Computed values

formula	space group	case	theory	theoretical Eg [eV]
Ba3NiN2O	P4/mmm	-	r²SCAN	0.47
TiSiC2	P63mc	+0.75% uniaxial strain along [11-20]	LDA	1.09
Zr3AlN	Cmcm	+2% uniaxial strain along [010]	r²SCAN-L	0.00
CuPTe3	P42/mnm	-2.25% biaxial strain in the (001) plane, other dimensions held	HSE	0.00
Ga5InTe3Se3	Cm, monoclinic	at 1 GPa	HSE06+D3(BJ)	1.59
caesium magnesium fluoride (CsMgF3)	Pm-3m, cubic	started as Pm-3m	v2-sregTM	7.09
Te2SeSO8	Cm, monoclinic	+1% uniaxial strain along [010]	HSE	4.01
Rb4TeSSe4	Cm, monoclinic	-	GGA-PBEsol	0.78
MgCdO2	P4/mmm	-	r²SCAN	1.01
Sr2Ge3Se8	C2/m, monoclinic	at 2 GPa	HSE	0.49
scandium nickel chromium oxide (ScNiCr2O6)	R3, rhombohedral	-	SOGGA	0.00
CaTeF6	C2/m, monoclinic	-	DD-RSH-CAM	8.45